Relaxed structures from a DFT study of Se on Ge's site at the Lomer edge dislocation in Ge (Fd-3m)

They can include metastable forms and reference structures, such as a clean host or a free molecule. Learned potentials proposed many of the starting structures, and made any amorphous part.

The defect in the dipole's cell (Ge559Se), relaxed in r2SCAN:
560
Lattice="19.962 -20.1924 -2.0262 19.9653 20.1924 1.9898 0 0 16.0607" pbc="T T T"
Ge 20.064 -18.033 -0.019
Ge 18.181 -16.553 -0.018
Ge 22.165 -16.586 -0.021
Ge 20.494 -12.269 -0.019
Ge 24.509 -12.259 -0.024
Ge 16.586 -12.222 -0.014
Ge 12.658 -12.102 -0.012
Ge 10.648 -10.773 -0.01
Ge 14.66 -10.776 -0.014
Ge 18.557 -10.8 -0.016
Ge 22.502 -10.814 -0.022
Ge 26.576 -10.829 -0.024
Ge 8.654 -6.78 -0.009
Ge 12.642 -6.779 -0.013
Ge 16.512 -6.617 -0.015
Ge 20.382 -6.495 -0.021
Ge 24.429 -6.426 -0.011
Ge 32.713 -6.323 -0.046
Ge 28.627 -6.249 0
Ge 10.647 -5.478 -0.01
Ge 6.794 -5.269 -0.008
Ge 14.503 -5.27 -0.013
Ge 18.341 -5.058 -0.017
Ge 22.314 -5.027 -0.021
Ge 34.87 -4.961 -0.026
Ge 26.412 -4.92 -0.024
Ge 9.399 -1.313 -0.01
Ge 11.888 -1.314 -0.011
Ge 5.652 -0.819 -0.005
Ge 15.628 -0.818 -0.017
Ge 1.632 -0.743 -0.004
Ge 19.638 -0.738 -0.023
Ge 23.64 -0.671 -0.044
Ge 37.533 -0.693 -0.036
Ge 33.455 -0.59 -0.004
Ge 30.73 -4.758 0.068
Ge 19.71 -19.441 1.991
Ge 22.345 -15.151 1.987
Ge 18.364 -15.135 1.99
Ge 20.4 -13.697 1.988
Ge 24.432 -13.727 1.984
Ge 16.517 -13.595 1.993
Ge 10.648 -9.437 1.998
Ge 14.66 -9.435 1.994
Ge 18.556 -9.404 1.992
Ge 22.501 -9.36 1.985
Ge 26.583 -9.322 1.982
Ge 30.627 -9.313 1.979
Ge 8.638 -8.11 2
Ge 12.658 -8.11 1.996
Ge 16.583 -7.987 1.993
Ge 20.482 -7.92 1.989
Ge 24.504 -7.908 1.984
Ge 28.596 -7.801 1.98
Ge 10.645 -4.177 1.998
Ge 6.884 -3.909 2
Ge 14.406 -3.91 1.996
Ge 18.124 -3.643 1.991
Ge 22.043 -3.604 1.987
Ge 25.971 -3.472 1.984
Ge 35.116 -3.5 1.975
Ge 30.789 -3.099 1.976
Ge 8.878 -2.601 1.998
Ge 12.411 -2.601 1.997
Ge 5.218 -2.218 2.003
Ge 16.066 -2.215 1.992
Ge 19.975 -2.142 1.99
Ge 23.882 -2.061 1.988
Ge 33.154 -2.062 1.974
Ge 37.256 -2.119 1.971
Se 27.791 -1.778 1.986
Ge 8.281 1.977 2.001
Ge 13.003 1.978 1.994
Ge 4.119 2.118 2.005
Ge 17.162 2.122 1.99
Ge 21.172 2.172 1.987
Ge 36.079 2.212 1.973
Ge 25.103 2.272 1.986
Ge 28.826 2.615 1.98
Ge 32.376 2.575 1.98
Ge 10.641 3.252 1.998
Ge 6.312 3.505 2.001
Ge 14.97 3.505 1.994
Ge 19.074 3.613 1.99
Ge 23.037 3.673 1.987
Ge 26.821 3.914 1.982
Ge 34.384 3.882 1.978
Ge 30.616 4.166 1.979
Ge 8.628 7.845 2
Ge 12.675 7.84 1.996
Ge 16.757 7.924 1.992
Ge 20.764 7.927 1.988
Ge 24.671 7.978 1.984
Ge 28.601 8.095 1.982
Ge 14.694 9.349 1.993
Ge 10.653 9.354 2
Ge 18.758 9.375 1.991
Ge 22.7 9.398 1.985
Ge 26.598 9.42 1.983
Ge 24.751 13.577 1.982
Ge 16.865 13.733 1.987
Ge 20.885 13.696 1.986
Ge 22.921 15.133 1.987
Ge 18.953 15.157 1.99
Ge 30.727 -4.755 3.889
Ge 29.364 1.287 3.949
Ge 20.065 -18.033 3.998
Ge 18.182 -16.551 3.998
Ge 22.165 -16.585 3.995
Ge 20.494 -12.269 3.996
Ge 24.509 -12.258 3.991
Ge 16.586 -12.222 4
Ge 12.659 -12.101 4.004
Ge 10.649 -10.773 4.005
Ge 14.661 -10.776 4.002
Ge 18.557 -10.8 3.999
Ge 22.502 -10.814 3.992
Ge 26.576 -10.829 3.988
Ge 8.655 -6.78 4.008
Ge 12.642 -6.78 4.004
Ge 16.511 -6.618 4.003
Ge 20.381 -6.495 3.997
Ge 24.429 -6.425 3.979
Ge 32.71 -6.32 4
Ge 28.627 -6.248 3.961
Ge 10.648 -5.479 4.005
Ge 6.794 -5.27 4.008
Ge 14.503 -5.27 4.003
Ge 18.34 -5.059 3.998
Ge 22.313 -5.027 3.995
Ge 34.869 -4.961 3.976
Ge 26.412 -4.921 3.991
Ge 9.399 -1.313 4.006
Ge 11.888 -1.313 4.005
Ge 5.652 -0.819 4.012
Ge 15.628 -0.818 4.001
Ge 1.632 -0.743 4.014
Ge 19.638 -0.737 4.003
Ge 23.639 -0.67 4.019
Ge 37.533 -0.693 3.978
Ge 33.455 -0.591 3.954
Ge 7.874 0.56 4.01
Ge 13.408 0.562 4.003
Ge 3.78 0.699 4.013
Ge 17.496 0.706 4
Ge 21.508 0.77 4.001
Ge 35.648 0.815 3.983
Ge 25.462 0.902 4.018
Ge 31.875 1.251 3.971
Ge 10.646 4.788 4.006
Ge 6.444 4.968 4.009
Ge 14.848 4.967 4.003
Ge 18.909 5.044 3.999
Ge 22.881 5.077 4
Ge 34.472 5.248 3.983
Ge 26.745 5.266 3.994
Ge 30.612 5.464 3.988
Ge 8.597 6.324 4.007
Ge 12.695 6.322 4.004
Ge 16.822 6.46 4.001
Ge 20.847 6.505 3.999
Ge 24.733 6.609 3.993
Ge 28.616 6.765 3.99
Ge 32.61 6.761 3.987
Ge 14.703 10.849 4.003
Ge 18.768 10.824 4
Ge 22.706 10.791 3.993
Ge 26.601 10.759 3.991
Ge 24.678 12.208 3.992
Ge 16.772 12.275 4.001
Ge 20.78 12.272 3.996
Ge 12.704 12.374 4.004
Ge 19.185 16.589 3.998
Ge 23.124 16.55 3.995
Ge 21.261 18.039 3.995
Ge 27.645 -0.417 4.103
Ge 30.662 -3.269 5.942
Ge 19.7 -19.442 6.005
Ge 18.364 -15.134 6.005
Ge 22.345 -15.15 6.002
Ge 20.4 -13.696 6.003
Ge 24.432 -13.726 5.998
Ge 16.515 -13.596 6.006
Ge 10.649 -9.438 6.014
Ge 14.659 -9.438 6.012
Ge 18.556 -9.407 6.008
Ge 22.505 -9.355 5.996
Ge 26.586 -9.314 5.988
Ge 30.622 -9.311 5.989
Ge 8.639 -8.111 6.016
Ge 12.658 -8.111 6.012
Ge 16.582 -7.989 6.01
Ge 20.481 -7.922 6.005
Ge 24.507 -7.899 5.992
Ge 28.598 -7.784 5.974
Ge 10.646 -4.176 6.013
Ge 6.877 -3.908 6.015
Ge 14.415 -3.909 6.011
Ge 18.155 -3.642 6.006
Ge 22.127 -3.596 6.004
Ge 26.238 -3.479 6.003
Ge 34.983 -3.5 5.985
Ge 8.875 -2.6 6.014
Ge 12.416 -2.601 6.013
Ge 5.204 -2.218 6.018
Ge 16.084 -2.216 6.007
Ge 20.024 -2.148 6.006
Ge 24.035 -2.102 6.009
Ge 37.174 -2.11 5.986
Ge 28.233 -1.995 5.979
Ge 33.012 -1.973 5.98
Ge 8.281 1.977 6.017
Ge 13.004 1.978 6.011
Ge 4.119 2.118 6.021
Ge 17.164 2.122 6.009
Ge 21.174 2.171 6.012
Ge 36.08 2.214 5.987
Ge 25.106 2.263 6.039
Ge 28.825 2.564 5.984
Ge 32.379 2.562 5.978
Ge 10.642 3.252 6.014
Ge 6.312 3.505 6.017
Ge 14.972 3.505 6.011
Ge 19.077 3.612 6.009
Ge 23.041 3.67 6.015
Ge 26.833 3.895 5.995
Ge 34.381 3.88 5.986
Ge 30.606 4.14 5.98
Ge 8.628 7.845 6.014
Ge 12.675 7.841 6.012
Ge 16.757 7.924 6.01
Ge 20.765 7.927 6.007
Ge 24.671 7.978 6.001
Ge 28.602 8.095 5.998
Ge 14.694 9.349 6.012
Ge 10.653 9.354 6.011
Ge 18.758 9.375 6.009
Ge 22.7 9.398 6.002
Ge 26.599 9.419 5.999
Ge 24.752 13.577 6.001
Ge 16.864 13.734 6.014
Ge 20.886 13.696 6.007
Ge 22.921 15.132 6.001
Ge 18.953 15.157 6.004
Ge 20.062 -18.033 8.012
Ge 18.181 -16.551 8.012
Ge 22.164 -16.584 8.009
Ge 20.495 -12.267 8.01
Ge 24.51 -12.255 8.004
Ge 16.583 -12.227 8.016
Ge 12.653 -12.114 8.019
Ge 14.656 -10.784 8.017
Ge 18.555 -10.803 8.015
Ge 22.504 -10.81 8.005
Ge 26.577 -10.824 7.999
Ge 8.652 -6.779 8.022
Ge 12.642 -6.779 8.018
Ge 16.514 -6.616 8.017
Ge 20.386 -6.493 8.011
Ge 24.423 -6.442 8.006
Ge 28.569 -6.288 7.998
Ge 32.676 -6.305 7.994
Ge 10.646 -5.478 8.02
Ge 6.79 -5.269 8.023
Ge 14.504 -5.27 8.018
Ge 18.346 -5.059 8.013
Ge 22.324 -5.032 8.011
Ge 26.398 -4.95 8.006
Ge 34.835 -4.956 7.995
Ge 30.622 -4.76 7.988
Ge 9.4 -1.312 8.021
Ge 11.89 -1.313 8.02
Ge 5.646 -0.82 8.026
Ge 15.64 -0.819 8.015
Ge 1.621 -0.745 8.028
Ge 19.666 -0.742 8.015
Ge 23.704 -0.684 8.015
Ge 37.512 -0.694 7.994
Ge 27.819 -0.554 7.994
Ge 33.411 -0.565 7.993
Ge 7.872 0.559 8.024
Ge 13.415 0.56 8.017
Ge 3.773 0.698 8.028
Ge 17.512 0.701 8.014
Ge 21.548 0.754 8.011
Ge 25.584 0.825 8.011
Ge 35.634 0.82 7.996
Ge 29.368 1.295 8.001
Ge 31.863 1.292 8
Ge 10.646 4.789 8.021
Ge 6.444 4.969 8.024
Ge 14.848 4.967 8.019
Ge 18.91 5.043 8.016
Ge 22.884 5.075 8.021
Ge 34.47 5.245 7.995
Ge 26.752 5.258 8.004
Ge 30.608 5.446 7.993
Ge 8.597 6.325 8.021
Ge 12.694 6.322 8.02
Ge 16.823 6.46 8.018
Ge 20.849 6.505 8.017
Ge 24.738 6.603 8.006
Ge 28.619 6.759 8.002
Ge 32.604 6.751 7.995
Ge 14.707 10.84 8.029
Ge 18.769 10.823 8.018
Ge 22.708 10.789 8.011
Ge 26.602 10.757 8.008
Ge 24.68 12.206 8.008
Ge 16.773 12.27 8.018
Ge 20.782 12.269 8.013
Ge 12.708 12.357 8.02
Ge 19.125 16.592 8.012
Ge 23.1 16.55 8.01
Ge 21.226 18.039 8.01
Ge 19.699 -19.442 10.019
Ge 18.365 -15.133 10.02
Ge 22.346 -15.148 10.017
Ge 20.402 -13.694 10.018
Ge 24.434 -13.723 10.014
Ge 16.516 -13.597 10.026
Ge 10.648 -9.438 10.027
Ge 14.659 -9.437 10.022
Ge 18.556 -9.406 10.022
Ge 22.5 -9.362 10.016
Ge 26.576 -9.326 10.012
Ge 30.615 -9.317 10.01
Ge 8.637 -8.11 10.029
Ge 12.658 -8.11 10.026
Ge 16.582 -7.989 10.022
Ge 20.482 -7.921 10.019
Ge 24.5 -7.91 10.015
Ge 28.587 -7.806 10.011
Ge 10.646 -4.176 10.028
Ge 6.876 -3.907 10.03
Ge 14.418 -3.908 10.026
Ge 18.161 -3.641 10.02
Ge 22.141 -3.596 10.017
Ge 26.261 -3.488 10.013
Ge 34.969 -3.498 10.006
Ge 30.629 -3.239 10.009
Ge 8.875 -2.6 10.028
Ge 12.417 -2.602 10.027
Ge 5.201 -2.219 10.033
Ge 16.089 -2.217 10.022
Ge 20.035 -2.152 10.02
Ge 24.057 -2.108 10.017
Ge 37.165 -2.111 10.002
Ge 28.238 -1.975 10.014
Ge 32.999 -1.972 10.006
Ge 8.28 1.977 10.031
Ge 13.007 1.977 10.024
Ge 4.117 2.118 10.035
Ge 17.172 2.119 10.021
Ge 21.192 2.162 10.016
Ge 25.147 2.225 10.016
Ge 36.076 2.216 10.004
Ge 28.836 2.585 10.01
Ge 32.385 2.583 10.01
Ge 10.642 3.251 10.028
Ge 6.311 3.505 10.031
Ge 14.976 3.503 10.025
Ge 19.089 3.605 10.02
Ge 23.07 3.645 10.018
Ge 26.837 3.896 10.012
Ge 34.387 3.89 10.008
Ge 30.611 4.156 10.01
Ge 8.626 7.846 10.028
Ge 12.672 7.842 10.027
Ge 16.759 7.92 10.029
Ge 20.764 7.93 10.02
Ge 24.676 7.973 10.015
Ge 28.606 8.088 10.012
Ge 14.696 9.342 10.031
Ge 10.648 9.357 10.024
Ge 18.757 9.375 10.024
Ge 22.704 9.394 10.017
Ge 26.603 9.415 10.014
Ge 30.615 9.416 10.01
Ge 24.746 13.579 10.014
Ge 16.845 13.739 10.023
Ge 20.874 13.699 10.019
Ge 22.911 15.133 10.017
Ge 18.935 15.159 10.019
Ge 20.065 -18.032 12.026
Ge 18.182 -16.551 12.026
Ge 22.165 -16.584 12.023
Ge 20.496 -12.267 12.028
Ge 24.51 -12.256 12.024
Ge 16.586 -12.223 12.032
Ge 12.659 -12.101 12.032
Ge 10.649 -10.774 12.035
Ge 14.661 -10.776 12.031
Ge 18.557 -10.801 12.03
Ge 22.504 -10.811 12.026
Ge 26.577 -10.825 12.025
Ge 8.652 -6.779 12.037
Ge 12.642 -6.779 12.033
Ge 16.513 -6.617 12.03
Ge 20.386 -6.493 12.026
Ge 24.423 -6.442 12.023
Ge 28.569 -6.288 12.024
Ge 32.676 -6.305 12.021
Ge 10.646 -5.478 12.035
Ge 6.79 -5.269 12.037
Ge 14.504 -5.271 12.033
Ge 18.345 -5.06 12.028
Ge 22.324 -5.032 12.025
Ge 26.398 -4.95 12.021
Ge 34.835 -4.956 12.017
Ge 30.623 -4.76 12.03
Ge 9.4 -1.312 12.036
Ge 11.89 -1.313 12.035
Ge 5.646 -0.82 12.041
Ge 15.64 -0.819 12.029
Ge 1.62 -0.745 12.043
Ge 19.666 -0.742 12.026
Ge 23.704 -0.684 12.019
Ge 37.512 -0.694 12.01
Ge 27.819 -0.554 12.036
Ge 33.411 -0.565 12.018
Ge 7.872 0.559 12.039
Ge 13.415 0.56 12.031
Ge 3.773 0.698 12.042
Ge 17.512 0.701 12.027
Ge 21.547 0.755 12.023
Ge 25.584 0.825 12.021
Ge 35.634 0.82 12.011
Ge 29.368 1.295 12.02
Ge 31.864 1.292 12.019
Ge 10.645 4.788 12.035
Ge 6.443 4.97 12.039
Ge 14.848 4.967 12.031
Ge 18.914 5.037 12.025
Ge 22.885 5.074 12.014
Ge 34.471 5.245 12.021
Ge 26.753 5.256 12.021
Ge 30.608 5.445 12.028
Ge 8.596 6.325 12.036
Ge 12.692 6.322 12.034
Ge 16.829 6.451 12.03
Ge 20.851 6.502 12.022
Ge 24.74 6.601 12.022
Ge 28.62 6.758 12.022
Ge 32.605 6.75 12.021
Ge 18.762 10.826 12.029
Ge 22.704 10.791 12.022
Ge 26.601 10.758 12.02
Ge 14.693 10.853 12.032
Ge 24.677 12.207 12.021
Ge 16.763 12.276 12.031
Ge 20.776 12.271 12.025
Ge 12.682 12.379 12.034
Ge 19.117 16.592 12.028
Ge 23.095 16.55 12.025
Ge 21.22 18.039 12.025
Ge 19.711 -19.441 14.032
Ge 22.345 -15.151 14.032
Ge 18.364 -15.135 14.036
Ge 20.4 -13.697 14.034
Ge 24.432 -13.727 14.029
Ge 16.517 -13.595 14.04
Ge 10.649 -9.437 14.042
Ge 14.66 -9.436 14.039
Ge 18.556 -9.405 14.037
Ge 22.505 -9.356 14.036
Ge 26.586 -9.315 14.036
Ge 30.622 -9.312 14.03
Ge 8.638 -8.111 14.044
Ge 12.658 -8.11 14.04
Ge 16.583 -7.988 14.038
Ge 20.482 -7.922 14.034
Ge 24.507 -7.9 14.037
Ge 28.598 -7.785 14.048
Ge 10.646 -4.177 14.043
Ge 6.877 -3.908 14.044
Ge 14.415 -3.909 14.04
Ge 18.154 -3.642 14.034
Ge 22.127 -3.596 14.03
Ge 26.237 -3.479 14.023
Ge 34.983 -3.499 14.027
Ge 8.875 -2.6 14.043
Ge 12.416 -2.602 14.042
Ge 5.204 -2.218 14.048
Ge 16.084 -2.216 14.037
Ge 20.023 -2.149 14.034
Ge 24.035 -2.102 14.025
Ge 37.175 -2.111 14.018
Ge 28.233 -1.997 14.049
Ge 33.012 -1.973 14.032
Ge 8.28 1.977 14.046
Ge 13.004 1.977 14.038
Ge 4.119 2.119 14.049
Ge 17.164 2.121 14.032
Ge 21.175 2.169 14.024
Ge 36.08 2.214 14.02
Ge 25.106 2.262 13.994
Ge 28.826 2.563 14.038
Ge 32.379 2.562 14.041
Ge 10.641 3.251 14.042
Ge 6.312 3.506 14.046
Ge 14.971 3.505 14.038
Ge 19.079 3.609 14.033
Ge 23.042 3.668 14.02
Ge 26.834 3.894 14.03
Ge 34.381 3.88 14.03
Ge 30.606 4.139 14.04
Ge 8.626 7.845 14.045
Ge 12.672 7.841 14.041
Ge 16.76 7.918 14.032
Ge 20.766 7.925 14.029
Ge 24.672 7.977 14.026
Ge 28.602 8.094 14.026
Ge 14.696 9.341 14.034
Ge 10.648 9.357 14.047
Ge 18.759 9.372 14.034
Ge 22.701 9.396 14.028
Ge 26.599 9.419 14.027
Ge 24.746 13.578 14.028
Ge 16.845 13.739 14.039
Ge 20.874 13.698 14.034
Ge 22.912 15.132 14.032
Ge 18.935 15.158 14.036
Ge 30.663 -3.27 14.077
Ge 27.646 -0.418 15.926
Ge 13.408 0.561 16.046
Ge 17.495 0.705 16.041
Ge 21.509 0.768 16.034
Ge 35.648 0.815 16.024
Ge 25.463 0.901 16.015
Ge 31.876 1.251 16.049
Ge 14.847 4.967 16.046
Ge 18.908 5.043 16.041
Ge 22.881 5.076 16.034
Ge 34.471 5.248 16.032
Ge 26.744 5.266 16.03
Ge 30.612 5.464 16.032
Ge 12.693 6.321 16.049
Ge 16.822 6.46 16.044
Ge 20.847 6.505 16.04
Ge 24.732 6.61 16.034
Ge 28.615 6.765 16.034
Ge 32.61 6.761 16.029
Ge 14.708 10.838 16.036
Ge 18.77 10.821 16.04
Ge 22.707 10.789 16.036
Ge 26.601 10.759 16.035
Ge 24.679 12.207 16.036
Ge 16.774 12.268 16.043
Ge 20.781 12.269 16.039
Ge 12.709 12.356 16.047
Ge 19.126 16.592 16.044
Ge 23.1 16.55 16.04
Ge 21.226 18.039 16.04
Ge 7.874 0.56 16.053
Ge 3.779 0.699 16.057
Ge 29.365 1.286 16.072
Ge 10.645 4.788 16.05
Ge 6.443 4.969 16.054
Ge 8.597 6.324 16.052
